| formula | case | functional | remark | activation barrier relative to the adsorbed reactants [eV] | energy of the transition state with respect to the infinitely separated reactants [eV] | energy barrier for the back reaction from the adsorbed product complex [eV] |
|---|---|---|---|---|---|---|
| amorphous SiO2 with 1.4 free OH per nm² | etch step (*O)3Si(OH) + H2O(g) + H2O(g) → (*O)2Si(OH)2 + *OH + H2O(g) (H2O breaking the Si-O back bond, with a second H2O as the proton's relay), at the Si that starts bonded to O at 1.62, O at 1.64, O at 1.64 and O at 1.66 Å, whose 1.66 Å bond breaks, 1.45 nm² cell | RPBE//r²SCAN+rVV10 | r2SCAN+rVV10 missed its lab check on barriers; a higher saddle may lie on the way; one patch of a glass that a learned potential made; one site of one small amorphous model; the barrier may be largely the molecule's release from another site; the surface is metastable, as it has a lower form | 1.75 | 0.81 | 2.14 |